- adsorbed BiCl3 on alpha-cristobalite SiO2(101), 4.9 single SiOH/nm², coverage 0.61 per nm², intact: RPBE-D3//r²SCAN+rVV10 (remark: the same calculation in r2SCAN+rVV10 missed its lab check) electronic adsorption energy ΔE_ads, exothermic negative -0.76 eV